First-principles data

## monoclinic Os3Sn15O14 in Cm, #8, fluorine-on-oxygen substitution (F_O) (site 3 of 10), 1-in-14 replacement
DFT (r2SCAN) results
calculated max. energy gap near E_F: 1.841 eV
calculated energy of the lowest unoccupied state relative to the highest occupied state: 0.000 eV

## monoclinic ordered In0.2Al0.8P0.5Sb0.4As0.1 in Cm, #8
DFT (r2SCAN) results
CBM effective mass: 0.37 m0

## tetragonal LaZnPO in P4/nmm, #129, neutral zinc vacancy (V_Zn), biaxial ε_∥ = -2.4%, (001) plane in the ordered lattice's basis, cell size 32 atoms
DFT-PBE results
average outward displacement of the defect's nearest neighbors: -0.092 Å
largest host-atom relaxation distance: 0.187 Å

## orthorhombic Si2CGe in Pmm2, #25, neutral silicon vacancy (V_Si) (next to 2 C), cell size N_atoms = 32
DFT (LDA) results
electronic DOS in a window of about ±0.4 eV centered on the Fermi energy: 0.203 states/eV per atom

## monoclinic In5GaAs3P3 in Pm, #6
PBEsol+D3(BJ) results
remark: doubtful: the gap is so narrow that the bands may be inverted
hole effective mass m_h* harmonically averaged over directions: 0.061 m0

## In2Ga2S3Se in P3m1, neutral S interstitial, 32-atom cell
PBE+D3(BJ) results
calculated max. energy gap near E_F: 0.842 eV
calculated energy of the lowest unoccupied state relative to the highest occupied state: 0.842 eV

## hexagonal NbSi2 (0001) surface, 8.8 Å thin film
DFT-PBEsol results
electronic DOS in a window of about ±0.2 eV centered on the Fermi energy: 0.778 states/eV per atom

## luzonite-type Al0.25Ga0.75As
DFT-PBEsol results
average volume per atom: 23 A^3/atom

## tetragonal ordered Ba0.5Sr0.5NbO3 in I4/mmm, #139
DFT (r2SCAN) results
electronic DOS in a window of about ±0.4 eV centered on the Fermi energy: 0.236 states/eV per atom

## beta-Cu2P2O7 (110) surface, 15.6 Å thin film
DFT-PBE results
remark: doubtful
net magnetic moment μ: 0.2 Bohr magnetons per atom

## wurtzite CdSe (10-10) surface in P63mc, #186, 14.9 Å thin film
DFT-PBEsol results
average distance from each atom to its closest neighbor: 2.602 Å
slab thickness d between the centres of the outermost atoms: 12.95 Å
min. internuclear distance: 2.524 Å

## monoclinic SiC (100) surface in C2/m, #12, 19.9 Å thin film
hybrid DFT (HSE06) results
ionization potential: 4.5 eV
observed: SiC (phase not stated): ionisation energy = 6.46 eV (p-type; sum of electron affinity and band gap)

## BGa2Al3Sb6 in Cm
PET-OMAD-S (machine-learned potential) results
average volume per atom: 27 A^3/atom

## trigonal InBPSb (11-20) surface in P3m1, #156, 7.9 Å thin film
HSE06@PBE results
ionization potential: 5.0 eV

## tetragonal ordered Hf0.75Ti0.25O2 in I-42m, #121, neutral fluorine in an interstitial position (F_i), cell size N_atoms = 24
SCAN results
total spin magnetic moment of the cell: 1 μ_B
largest local magnetic moment (spin contribution): 0.475 μ_B

## orthorhombic ZrTa2C3 (010) surface in Immm, #71, 4.6 Å thin film
DFT (r2SCAN) results
work function φ: 3.0 eV

## rhombohedral Bi2Te3
DFT (r2SCAN) results
calculated band-gap energy: 0.7 eV
observed: band gap = 0.15 eV (tellurobismuthite)

## monoclinic ordered Sb2Se1.5Te1.5 in Pm, #6
MACE-MPA-0+D3(BJ) (machine-learned potential) results
K_0: 35 GPa

## orthorhombic CuCrF4 (100) surface in Cmmm, #65, 10.1 Å thin film
SevenNet-l3i5 (machine-learned potential) results
surface formation energy: 0.6 J/m^2

## D022 VAl3, tantalum-on-vanadium substitution (Ta_V), dopant: Ta, 11.1%
r2SCAN+SOC results
electronic DOS in a window of about ±0.4 eV centered on the Fermi energy: 0.197 states/eV per atom

## GeSb2Te4, neutral antimony antisite on the tellurium site (Sb_Te) (next to 3 Ge and 3 Sb) in a sheet, relative to the pure elements, supercell of 28 atoms
DFT (LDA) results
remark: doubtful: it includes the strain energy of another functional's geometry
formation energy E_f: 0.5 eV

## trigonal GaVC2 in P3m1, #156
DFT-PBEsol results
electronic DOS in a window of about ±0.4 eV centered on the Fermi energy: 0.379 states/eV per atom

## monoclinic MnSbSe2I in C2/m, #12
DFT-PBE results
net magnetic moment μ: 1.0 Bohr magnetons per atom

## trigonal ZrSSe in P-3m1, #164, freestanding sheet, thickness of 4 layers
PBE+D3(BJ) results
calculated band-gap energy: 0.5 eV
observed: ZrSSe (P-3m1): band gap = 1.46 eV (single crystal, n-type, approximate)

## tetragonal HfTaC2 in P4/mmm, #123
PET-OMAD-S (machine-learned potential) results
average volume per atom: 11 A^3/atom

## wulfenite (PbMoO4) in I41/a, (001) surface, 15.4 Å film
HSE06@PBE results
calculated smallest valence-to-conduction band gap at the same k-point: 4.223 eV

## Ti2AlN in P63/mmc, W substituting for Ti, 1 in 16
DFT-PBEsol results
lattice parameter along the a axis: 2.956 Å
c: 13.55 Å
average distance from the dopant site to its 3 nearest neighbors: 2.114 Å
relative change in volume per atom: -0.395 %

## IrO2 in P42/mnm, (001) surface, 9.5 Å film
DFT-PBE results
electronic DOS in a window of about ±0.2 eV centered on the Fermi energy: 0.680 states/eV per atom

## triclinic ordered W0.75Mo0.25SSe in P1, #1, neutral selenium vacancy (V_Se) (site 4 of 4), cell size N_atoms = 24
PBE0@PBE results
calculated max. energy gap near E_F: 1.550 eV
calculated energy of the lowest unoccupied state relative to the highest occupied state: 1.550 eV

## rhombohedral ordered Al0.6Ga0.4As0.6Sb0.4 in R3m, #160
DFT-PBE results
volumetric mass density: 4.377 g/cm^3
average distance from each atom to its closest neighbor: 2.526 Å
lattice parameter along the a axis: 4.193 Å
c: 51.47 Å
average bond length from Ga to its 4 closest atoms: 2.560 Å
average bond length from Al to its 4 closest atoms: 2.579 Å

## MoSe2, Fe substituting for Mo in a sheet, 25% Fe
DFT (r2SCAN) results
ionization potential: 5.0 eV

## CdMg3SeTeS2 in Pmm2
PET-MAD-S 1.6 (machine-learned potential) results
average volume per atom: 27 A^3/atom